r2SCAN meta-GGA run on Pd₃Te₂ in Cmcm, orthorhombic, Cd at the Pd position (CdPd) (9-fold site), doped with 8.33% cadmium finished: density of states within about 0.4 eV of the Fermi energy = 0.466 states/eV per atom
PET-OMat-S (machine-learned potential) run on Ga4AlAs5 in I-4m2, neutral Ga-on-Al antisite, 50-atom cell, from the pure elements finished: defect formation energy = 0.30 eV
DFT-LDA run on SrYPb₆ in Fm3̄m, cubic, neutral antisite Sr on the Pb sublattice (SrPb), simulation box of 32 atoms finished: density of states within about 0.4 eV of the Fermi energy = 0.465 states/eV per atom
PET-OMat-S (machine-learned potential) run on HfWSi in Pnma, orthorhombic, C at the Si position (CSi), 1 in every 8 substituted finished: substitution energy E_sub = 2.03 eV
r2SCAN+rVV10 run on ordered GaSe₀.₇₅S₀.₂₅ in C2/m, monoclinic, neutral missing Se atom (VSe) (site 2 of 3), 32-atom host supercell, chemical potentials taken from the elemental phases finished: defect formation energy = 3.28 eV
r2SCAN meta-GGA run on Sc4C3 in I-43d, Ta substituting for Sc, 1 in 16 finished: lattice parameter a = 7.191 Å, mean dopant-site bond length (CN = 3) = 2.141 Å, change in average atomic volume = -1.151 %
DFT-LDA run on AlGeO₃ in P3̄1m, trigonal, (112̄0) surface plane, slab thickness = 9.7 Å finished: conduction band minimum below the vacuum level = 5.47 eV
DFT-LDA run on CaAuAs in P6₃mc, hexagonal, (112̄0) surface plane, slab thickness = 6.6 Å finished: IP = 4.76 eV
DFT-LDA run on Zr₂PdSi₂ in Immm, orthorhombic, neutral missing Pd atom (VPd), simulation box of 35 atoms finished: density of states within about 0.4 eV of the Fermi energy = 0.642 states/eV per atom
r2SCAN meta-GGA run on LaPt₆Ga₄ in P6̄m2, hexagonal finished: lattice parameter a = 7.315 Å, length of lattice vector c = 3.975 Å
r2SCAN meta-GGA run on Ti4CuPt3Al8 in I4/mmm (remark: doubtful: the average over energy may be far from the value at the Fermi level itself, and can even change the other way) finished: density of states within about 0.4 eV of the Fermi energy = 0.432 states/eV per atom
PET-OMAD-S+D3(BJ) (machine-learned potential) run on Sb₂SeTe₂ in P2/m, monoclinic finished: formation energy from the elements = -0.15 eV per atom